DFT results

formula; space group; theory; result
rhombohedral BaTeO3; R3m, no. 160; DFT (r2SCAN); "theoretical density 5.99 g/cm^3; decomposition energy (negative if stable) 109 meV per atom; cohesive energy of the solid 4.55 eV per atom"
K2ZnS2; Ibam; r2SCAN+rVV10; volume 25.6 Å³/atom
tetragonal YFeN2; I-42d, no. 122; DFT (r2SCAN); net magnetic moment μ 0.00 μB per atom
rock-salt BaTe; Fm-3m; hybrid DFT (HSE06); calculated minimum direct band gap 2.76 eV
monoclinic Rb3CuSnO5; P21/m, no. 11; r2SCAN+rVV10; bulk modulus B_0 40 GPa
spinel CuZr2S4; -; DFT (r2SCAN); enthalpy of formation -1.55 eV per atom
Cs3Pb2F11; I4/mmm; DFT (PBEsol); calculated minimum direct band gap 3.38 eV
orthorhombic CuFeI4; I222, no. 23; r2SCAN+rVV10; volume 34.7 Å³/atom